Calculated properties

Ti(CH$_{3}$)Cl$_{3}$ + SiH$_{4}$ → Ti(SiH$_{3}$)Cl$_{3}$ + CH$_{4}$ (silylation, gas phase) / ωB97X-D3(BJ) / activation entropy at 298 K and 1 bar (from separated reactants, singlet path): -137.0 J/(mol K) / zero-point contribution to the activation enthalpy (from separated reactants, singlet path): 6.8 kJ/mol
gas-phase abstraction pathway from HfI$_{4}$ + SiH$_{3}$ to HfI$_{3}$ + SiH$_{3}$I / ωB97X-D3(BJ) / activation entropy at 298 K and 1 bar (from separated reactants, doublet path): -159.5 J/(mol K) / zero-point contribution to the activation enthalpy (from separated reactants, doublet path): 9.5 kJ/mol
the gas-phase protolysis Zn(CH3)2 + N2H4 → Zn(NH2NH)(CH3) + CH4 / ωB97X-D3(BJ) / activation entropy at 298 K and 1 bar (from separated reactants, singlet path): -137.4 J/(mol K) / zero-point contribution to the activation enthalpy (from separated reactants, singlet path): -9.4 kJ/mol
gas-phase reaction Si(CH3)3(OCH3) + Si(OH)(NH2)3 → Si(CH3)3(OSi(NH2)3) + CH3OH, second reactant: a molecular model of a silanol on nitride; surface modeled: silicon nitride / ωB97X-D3(BJ) / activation entropy at 298 K and 1 bar (from separated reactants, singlet path): -205.5 J/(mol K) / zero-point contribution to the activation enthalpy (from separated reactants, singlet path): 1.7 kJ/mol
gas-phase oxidative addition Ir(acac)(CO)2 + N2H4 → Ir(acac)(NH2)2(CO)2, acac: acetylacetonate / ωB97X-D3(BJ) (remark: spin-contaminated) / activation entropy at 298 K and 1 bar (from separated reactants, singlet path): -160.3 J/(mol K) / zero-point contribution to the activation enthalpy (from separated reactants, singlet path): -6.3 kJ/mol
gas-phase formation of IrClF₅ and AlCl₂F from IrF₆ and AlCl₃ via ligand exchange / ωB97X-D3(BJ) / activation entropy at 298 K and 1 bar (from separated reactants, quartet path): -138.2 J/(mol K) / zero-point contribution to the activation enthalpy (from separated reactants, quartet path): -0.5 kJ/mol
the gas-phase addition RuOF4 + H2O → Ru(OH)2F4 / ωB97X-D3(BJ) (remark: spin-contaminated) / activation entropy at 298 K and 1 bar (from separated reactants, triplet path): -130.0 J/(mol K) / zero-point contribution to the activation enthalpy (from separated reactants, triplet path): -5.5 kJ/mol
gas-phase abstraction pathway from GeCl$_{4}$ + SiCl$_{3}$ to GeCl$_{3}$ + SiCl$_{4}$ / ωB97X-D3(BJ) / activation entropy at 298 K and 1 bar (from separated reactants, doublet path): -142.0 J/(mol K) / zero-point contribution to the activation enthalpy (from separated reactants, doublet path): -0.9 kJ/mol